Computed values

With r2SCAN, we obtain for C on Si's site with added H near the interface of nitrided SiO2 on the polar faces of 4H-SiC (3.2 Å into the 4H-SiC from interface 1 (4H-SiC Si face (0001), SiO2 nitrided)) (remark: one site in one model; not checked against measurements) a hydrogen binding energy (> 0 if bound) relative to the interstitial 4.9 Å within 4H-SiC, EF at the CBM of 4H-SiC of 2.31 eV.